crystal  symmetry  case  method  E_vac − EF [eV]
BiPd2O4 (100) surface  P-1, no. 2  O termination above BiO  r²SCAN  4.68
manganese aluminum (100) surface  Pmma, no. 51  MnAl termination above MnAl  r²SCAN  4.69
Ba3LaB24 (001) surface  P4/mmm, no. 123  a half layer of Ba termination above B, 4 B, B, Ba, B, 4 B, B and La  r²SCAN  2.45
YGa2  P6/mmm  (10-10) surface, ending in Ga over Y  r²SCAN  4.83
Sr2Zn4AlSi3 (001) surface  P-4m2, no. 115  a half layer of Sr termination above Zn  r²SCAN  2.22
KSi2P3 (11-1) surface  C2/c, no. 15  2 P termination above Si and 2 P  r²SCAN  4.37
YCoSn (001) surface  Pnma, no. 62  Y termination above Sn  r²SCAN  2.99
tetragonal tin monophosphide (001) surface  -  P termination above Sn  r²SCAN  4.45
Nb2Cr4Si5 (110) surface  Ibam, no. 72  Si termination above Si  r²SCAN  4.96
ErCu4Al8  I4/mmm  (101) surface, ending in Al over ErCu2Al2  r²SCAN  4.12
SrSn3  R-3m  (0001) surface, ending in Sr over 3 Sn  r²SCAN  3.48
LaAu2In2 (001) surface  I4/mmm, no. 139  a half layer of Au termination above 2 In  r²SCAN  4.58
GdAu2Si2 (001) surface  I4/mmm, no. 139  Si termination above Gd  r²SCAN  4.96
Ca5AuZn2 (101) surface  I4/mcm, no. 140  Ca termination above Ca and Zn  r²SCAN  2.70
La2PdPtZn4 (102) surface  Amm2, no. 38  a half layer of La termination above La, Zn and Pt  r²SCAN  2.58
ScIr2Ga (001) surface  P4/mmm, no. 123  a half layer of ScGa termination above 2 Ir  r²SCAN  3.03